Formula & Symmetry & System & Theory & Result \\
\hline
Na₂In₃Bi₃(0001) slab & P3m1 & - & DFT-PBEsol & surface energy 0.27 J/m² \\
TiSnWO₇ & P-1 & - & DFT-r2SCAN & magnetic moment 0.00 μB per atom \\
ScS2 & Pnma & start: r²SCAN & G0W0 from r2SCAN & least direct gap by G0W0 from r2SCAN 2.89 eV; excess of the least direct gap over the band gap by G0W0 from r2SCAN 0.12 eV \\
LuY₃Cu₄Ge₂Si₂ & Cmcm & - & r2SCAN+rVV10 & formation energy -0.74 eV per atom \\
GaAlAsP & R3m & - & AFQMC on cohesion (against r2SCAN) & correction by AFQMC to the cohesive energy 0.08 eV per atom \\
CdGa2SnP4 & I-4 & - & DFT-r2SCAN & magnetic moment 0.00 μB per atom \\
SrMo₂O₄ & P4/mmm & - & DFT-r2SCAN & density 6.57 g/cm³; energy above competing phases 87 meV/atom; cohesive energy 5.78 eV/atom; states at Fermi level 0.43 per eV per atom \\
Ti₂SnO₅ & P2₁ & - & r2SCAN+rVV10 & volume 12.7 Å³ per atom \\
Ni₅Fe₆TiO₁₆ & P2/m & - & DFT-r2SCAN & shear modulus 71 GPa; Young's modulus 191 GPa \\
Cr₅C₃ & R-3m & - & DFT-r2SCAN & density 5.96 g/cm³; cohesive energy 4.96 eV/atom; states at Fermi level 0.54 per eV per atom \\
PtSi₂O₆ & P-1 & - & r2SCAN+rVV10 & formation energy -2.15 eV per atom \\
IrZn₂Sb & P4₂nm & - & r2SCAN+rVV10 & magnetic moment 0.00 μB per atom \\
Ba₂MoO₄ & I4/mmm & - & DFT-r2SCAN & volume 15.7 Å³ per atom \\
ScVWO₇ & Cm & - & r2SCAN+rVV10 & volume 13.0 Å³ per atom \\
Ni₂HfO₅ & R32 & - & r2SCAN+U & formation energy -1.64 eV per atom \\
Al₇Te₁₀ & R32 & - & DFT-HSE06 & calculated least direct gap 2.16 eV \\